First-principles data

Q: What does DFT (r2SCAN) give for ScTi5N6 [C2/m]?
A: The volume is 9.7 Å³ per atom.

Q: What does DFT (r2SCAN) give for Te20O41 [P1]?
A: The volume is 15.9 Å³ per atom.

Q: What does DFT (r2SCAN) give for the strontium copper tin selenide SrCu2SnSe4 [Ama2]?
A: The volume is 25.1 Å³ per atom.

Q: What does DFT (r2SCAN) give for CrB-type YSi [Cmcm]?
A: The volume is 21.7 Å³ per atom.

Task: estimate the DFT (r2SCAN) result for the zinc beryllium telluride ZnBe4Te5 [Cmc21].
Answer: volume 23.7 Å³ per atom

Task: estimate the DFT (r2SCAN) result for the yttrium zirconium nitride Y17Zr2N21 [Pmmm].
Answer: volume 14.6 Å³ per atom

Task: estimate the r2SCAN+rVV10 result for K6LiMg4AlSb2As4 [C222].
Answer: volume 27.4 Å³ per atom

Q: What does HSE06+D3 give for TlBi5B10O24 [P-1]?
A: The volume is 11.5 Å³ per atom.